Simulation summary

InGaZnO₄ in the amorphous phase, Ga atom (bonded to 4 O; 3.99 Å from the defect) at an O vacancy (charge +2; the missing O was bonded to 2 In and 1 Ga; nearest metals In at 2.3 Å, Ga at 2.9 Å, In at 3.0 Å, Ga at 3.7 Å and Ga at 3.8 Å) by LAK on r2SCAN geometries (remark: such values missed their lab check; a learned potential made the glass) → ⁷¹Ga QCC (C_Q) -15.5 MHz